Calculated properties

Compound; Symmetry; Case; Functional; Result
TaAs2 (tantalum diarsenide); C2/m, No. 12; (100) facet, 8.1 Å thick film; PET-OMat-S (machine-learned potential); E_surf 1.22 J m⁻²
Ti2SiGe; C2/m; neutral Ti-on-Ge antisite, 32-atom cell, from the pure elements; PET-OMAD-S (machine-learned potential); E_form 0.27 eV
CdZn3S2Se2; P3m1, No. 156; -; PBEsol; bulk elastic modulus 65 GPa
FeNiB2; I-4m2; Cu substituting for Ni, 10% Cu; LDA; "density of states within about 0.4 eV of the Fermi energy 0.569 states/eV per atom; spin polarisation of the electronic states near the Fermi level -37.49 %; total spin moment per cell 7.363 μB; maximum site-projected spin moment 0.967 μB"